1. spinel ZnIn2O4 (space group Fd-3m): DFT (r2SCAN) net magnetic moment 0.00 μB per atom
2. SrBi2O6 (space group P-31m): G₀W₀@r²SCAN (with r²SCAN's spin-orbit coupling added) theoretical excess of the least direct gap over the band gap by G0W0 with spin-orbit coupling 0.19 eV
3. sodium zinc oxide Na3Zn2O4 (space group Pnnm): DFT (r2SCAN) (remark: the magnetic order is undecided) largest atomic moment 0.29 μB, magnetisation 0.10 T, size of the spin polarisation at Fermi level 80 %, lead of parallel spins over the best other order 2 meV per magnetic atom
4. Fe-Ga-Al compound FeGaAl (space group I4mm): DFT (r2SCAN) shear modulus 98 GPa, Young's modulus 232 GPa
5. Zr-Rh compound Zr5Rh (space group Cmcm), (010) facet: DFT (r2SCAN) work function 3.51 eV
6. fcc iridium (space group Fm-3m): the RPA on the bulk modulus (on r²SCAN's orbitals) bulk modulus by the RPA 360 GPa [measured: bulk modulus = 358 GPa (298 K)]
7. KCuZnTe2 (space group Cm): r²SCAN+rVV10 net magnetic moment 0.00 μB per atom
8. Ni5B2 (space group C2/c), u: 8.5, double counting: fixed, bands: r2scan, kelvin: 600: r²SCAN+DMFT at 600 K with U = 8.5 eV and a fixed double counting magnetic ions' share of the states at the poorer edge of the gap by DMFT, taken as 0 if there is no gap or a wide band sets it 0.00 %